{"formula": "AlMe2Cl adsorbed on Ru(0001), with a quarter layer of O in hcp hollows (2×2)", "case": "coverage 0.99 per nm², intact", "xc": "r2SCAN+rVV10", "Bader charge on the adsorbate (net, positive for electron loss) [e]": 0.20, "adsorbate-induced work function change [eV]": 0.00}
{"formula": "PH adsorbed on Mo(110)", "xc": "rev-vdW-DF2", "Bader charge on the adsorbate (net) [e]": -0.66, "adsorption-induced work function change at a coverage of one adsorbate per 1.12 nm² [eV]": -0.14, "largest harmonic frequency of the adsorbed species [cm⁻¹]": 2259}
{"formula": "CHC(O)O adsorbed on the Rh (111) facet", "xc": "rev-vdW-DF2", "Bader charge on the adsorbate (net) [e]": -0.69, "adsorption-induced work function change at a coverage of one adsorbate per 1.01 nm² [eV]": 0.91, "largest harmonic frequency of the adsorbed species [cm⁻¹]": 2851}
{"formula": "NH2NH adsorbed on the Ir (211) facet", "xc": "rev-vdW-DF2", "Bader charge on the adsorbate (net) [e]": -0.15, "adsorption-induced work function change at a coverage of one adsorbate per 1.09 nm² [eV]": -1.03, "largest harmonic frequency of the adsorbed species [cm⁻¹]": 3358}
{"formula": "HNEtMe adsorbed on α-cristobalite SiO2(101) with 2.4 OSiMe3 and 2.4 OH per nm²", "case": "coverage 0.61 per nm², intact", "xc": "r2SCAN+rVV10", "remark": "distant slab atoms move, so it may depend on the cell's size; one of several forms of this termination", "Bader charge on the adsorbate (net, positive for electron loss) [e]": 0.09, "vacuum level shift upon adsorption [eV]": -0.34}
{"formula": "AlCl3 adsorbate on Si(111) with a complete Si–Cl termination layer", "case": "coverage 0.87 per nm², intact", "xc": "r2SCAN+rVV10", "Bader charge on the adsorbate (net, positive for electron loss) [e]": 0.01, "vacuum level shift upon adsorption [eV]": 0.16}